Computed values

At the GGA-PBEsol level, Fe5Co2Pt in F222 (using the Fe5Co2Ni cell parameters) (remark: doubtful) shows a total magnetic moment per atom of 1.79 μB per atom.

According to GGA-PBEsol, Pb3GeS2SeTe in I4mm has an atomic volume of 27.4 A^3/atom.

According to r²SCAN, Zr6NO in R-3 has a lowest zone-center optical phonon frequency (negative if imaginary) of 112.1 1/cm.

According to MACE-MPA-0 (machine-learned potential), LiZrPt2 in P4/mmm (using the LiNbPt2 cell parameters) has a polycrystalline shear modulus in the Voigt-Reuss-Hill approximation of 64.39 GPa, an E_VRH of 171.3 GPa, a C11 of 278.9 GPa, a C12 of 105.8 GPa, a C13 of 133.4 GPa and a C33 of 214.6 GPa.

At the SevenNet-l3i5 (machine-learned potential) level, Fe7Ru in Fm-3m shows a lowest zone-center optical phonon frequency (negative if imaginary) of 32.13 1/cm.

According to B3PW91, Ne in P63/mmc (at 8 GPa) has a calculated energy band gap of 16.30 eV. When Ne (fcc, Fm-3m) at ambient pressure is measured, the band gap is 21.7 eV.

At the GGA-PBEsol level, TaW6Nb in P4/mmm shows a C33 of 498.3 GPa, a C44 of 109.9 GPa, a ν_H of 0.309, a speed of sound (longitudinal, polycrystalline) of 5.086 km/s, a transverse elastic wave velocity in the polycrystal of 2.673 km/s and a Debye temperature Θ_D from the average sound velocity of 352.8 K.

According to GGA-PBEsol, PbNb2O2F8 in P-1 has a calculated energy band gap of 3.94 eV.

At the r2SCAN+rVV10 level, Pd8Cu in I4/mmm shows an atomic volume of 14.4 A^3/atom.

At the rVV10 level, ZnNi2Br6 in P-31m (using the CdNi2Br6 cell parameters) shows a total magnetic moment per atom of 0.44 μB per atom.

According to vdW-DF-cx, Au6Pd2Sn3Sb in Pmm2 has a N(E) within ~0.4 eV of E_F of 0.437 states/eV per atom.

At the r2SCAN-L level, Fe2Pd6Au in Fmmm (spins ferromagnetic) shows a total magnetic moment per atom of 0.89 μB per atom.

According to HSE, Li3N in P6/mmm (-1% biaxial strain in the (0001) plane) has a calculated minimum direct band gap of 2.248 eV.

According to PET-OMat-S (machine-learned potential), Mg2PdCu3 in R-3m has a C44 of 33.65 GPa, a ν_H of 0.326, a speed of sound (longitudinal, polycrystalline) of 4.870 km/s, a transverse elastic wave velocity in the polycrystal of 2.476 km/s and a Debye temperature Θ_D from the average sound velocity of 334.4 K.

At the MACE-MPA-0 (machine-learned potential) level, Ag2CuAu9 in C2/m shows an atomic volume of 17.6 A^3/atom.

At the MACE-MPA-0 (machine-learned potential) level, Mg5Sc3 in I4/mmm (remark: without LO-TO splitting) shows a highest optical phonon frequency at Γ of 246 1/cm.